Simulation summary

| Crystal | Symmetry | System | Theory | Remark | Substitution energy [eV] |
|---|---|---|---|---|---|
| LaBi$_2$ intermetallic | No. 64 | zirconium atom occupying a lanthanum lattice site (Zr$_{La}$), 1 in 8 | DFT (PBE) | doubtful: it includes the strain energy of another functional's geometry | 1.8 |
| indium gallium aluminum nitride InGa$_3$Al$_2$N$_6$ | No. 6 | lead atom occupying an aluminum lattice site (Pb$_{Al}$) (site 2 of 2), 1 in 4 | PET-MAD-S 1.6+D3(BJ) (machine-learned potential) | - | 5.4 |
| ruthenium cobalt nickel silicide RuCo$_2$NiSi$_8$ | No. 123 | gallium atom occupying a cobalt lattice site (Ga$_{Co}$), 1 in 4 | DFT-LDA | doubtful: it includes the strain energy of another functional's geometry | 2.6 |
| hafnium oxide HfO$_2$ | No. 61 | phosphorus atom occupying an oxygen lattice site (P$_{O}$) (4-fold site), 1 in 32 | DFT (PBEsol) | - | 9.1 |
| Ta6SnGe | Pm-3 | As substituting for Ge, 1 in 4 | DFT-LDA | doubtful: it includes the strain energy of another functional's geometry | -0.1 |
| InAlSb2 | P3m1 | P substituting for Sb (site 3 of 6), 1 in 18 | DFT (PBE) | doubtful: it includes the strain energy of another functional's geometry | -0.3 |
| magnesium cobalt sulfide MgCo$_2$S$_4$ | No. 227 | phosphorus atom occupying a sulfur lattice site (P$_{S}$), 1 in 16 | DFT (PBEsol) | - | 1.2 |
| ZrTi2N3 | I4/mmm | Hf substituting for Ti, 1 in 10 | r2SCAN meta-GGA | - | 0.0 |